Calculations on BeS2Zn [No. 31] with PET-OMat-S (machine-learned potential) yield a mean atomic volume of 17.1 Å^3/atom.